Within MACE-MPA-0 (machine-learned potential), Zr3TaC4 (Pm-3m) is found to have a heat of formation of -0.83 eV per atom. Within PBEsol+D3(BJ), In2Ga2As3Sb (Pm) is found to have a heat of formation of -0.12 eV per atom. C2 Nb1 Si1 (P3m1) was studied in PET-OMat-S (machine-learned potential), where its heat of formation equals 0.09 eV per atom. Within DFT-PBE, Ba7 Ca1 Hf8 O24 (Pm-3m) is found to have a heat of formation of -3.35 eV per atom. Within DFT (r2SCAN), Au2 Hg1 Si1 Te4 (I-42m) is found to have a heat of formation of -0.07 eV per atom. O4 Sr2 W1 (I4/mmm) was studied in DFT-PBE (remark: doubtful: it includes the strain energy of another functional's geometry), where its heat of formation equals -2.45 eV per atom. Within MACE-MPA-0 (machine-learned potential), Al1 As5 In5 Sb1 (Pm) is found to have a heat of formation of -0.24 eV per atom. GaBi (Pm-3m) was studied in PET-MAD-S 1.6 (machine-learned potential), where its heat of formation equals 0.27 eV per atom. Within DFT-PBEsol, MgSn2O3 (P3m1) is found to have a heat of formation of -1.46 eV per atom. Within PET-OMat-S (machine-learned potential), Fe2 Ir1 Ni2 Pt3 (Pmmm) is found to have a heat of formation of -0.16 eV per atom. As measured, In1 P1 (F-43m) has a formation enthalpy of -88.7 kJ/mol, or -0.46 eV/atom (298 K). In1 P1 (P4/nmm) was studied in PBE+D3(BJ), where its heat of formation equals 0.13 eV per atom. Within MACE-MPA-0 (machine-learned potential), MoReS6 (P4/m) is found to have a heat of formation of -0.06 eV per atom. When GaSe (phase not stated) is measured, the formation enthalpy is -146.4 kJ/mol (298 K). Within r2SCAN+rVV10, δ-GaSe is found to have a heat of formation of -0.68 eV per atom. Li2 Mn1 O4 Sb1 (Pmn2_1) was studied in PBE+U, where its heat of formation equals -1.98 eV per atom. Within PET-OMat-S (machine-learned potential), Ge1 Pd1 Pt3 Si3 (Pm) is found to have a heat of formation of -0.58 eV per atom. Within TPSS, HfTi2N3 (P-3m1) (remark: doubtful: it includes the strain energy of another functional's geometry) is found to have a heat of formation of -1.81 eV per atom. LaSbIn2O6 (P-3m1) was studied in WC (remark: doubtful: it includes the strain energy of another functional's geometry), where its heat of formation equals -1.94 eV per atom. Co3 Fe4 Ni1 (P4/mmm) was studied in DFT-PBEsol, where its heat of formation equals 0.00 eV per atom. Cu2 Ga1 In1 O4 (P2/m) was studied in DFT-PBE, where its heat of formation equals -1.20 eV per atom. NaLiAl2O4 (C2221) was studied in DFT-PBE (remark: doubtful: it includes the strain energy of another functional's geometry), where its heat of formation equals -2.61 eV per atom. Within PET-MAD-S 1.6 (machine-learned potential), Al5GaP6 (P31m) is found to have a heat of formation of -0.70 eV per atom. Ga1 In1 O3 (R32) was studied in DFT-PBEsol (remark: doubtful: it includes the strain energy of another functional's geometry), where its heat of formation equals -1.74 eV per atom. Within DFT-PBEsol, O6 Pb1 Sn1 Ti2 (P4/mmm) is found to have a heat of formation of -2.36 eV per atom. Al2 S1 Se1 (P3m1) was studied in PET-MAD-S 1.6 (machine-learned potential) (remark: doubtful: it includes the strain energy of another functional's geometry), where its heat of formation equals -0.92 eV per atom. Within DFT-PBE, BaCaZr2O6 (Cmmm) is found to have a heat of formation of -3.24 eV per atom. Mo1 N2 Ti1 (P4/mmm) was studied in PET-OMAD-S (machine-learned potential), where its heat of formation equals -1.10 eV per atom. Within DFT-PBE, O4 Ti1 V1 (C2/c) is found to have a heat of formation of -2.66 eV per atom. Experiment gives SnO2 (rutile, P42/mnm) a formation enthalpy of -138.8 kcal/mol. fluorite-type SnO2 (Fm-3m) was studied in DFT-PBEsol, where its heat of formation equals -1.56 eV per atom. chalcopyrite LiInS2 was studied in SCAN (remark: doubtful: it includes the strain energy of another functional's geometry), where its heat of formation equals -1.13 eV per atom. ScGe2SbTe5 (P3m1) was studied in DFT (LDA) (remark: doubtful: it includes the strain energy of another functional's geometry), where its heat of formation equals -0.39 eV per atom. Within DFT-PBEsol, Hf2CH (R-3m) is found to have a heat of formation of -0.73 eV per atom. C2 Cr1 Ta1 (R-3m) was studied in rSCAN, where its heat of formation equals -0.35 eV per atom.